Compound	System	Method	Remark	Result
the reaction RuO3* → RuO2* + O* on Ru(10-11)	-	optB88-vdW//rev-vdW-DF2	this method puts whole depositions too far uphill	reaction energy for separately adsorbed reactants and products -1.31 eV
Si2H6 on fluorinated α-Al2O3(0001), bridging F density 15.3 × 10¹⁴ cm⁻²	molecularly adsorbed at 0.73 per nm²	HSE06-D3//r2SCAN+rVV10	not checked against measurements	ΔE_ads (negative means binding) -0.34 eV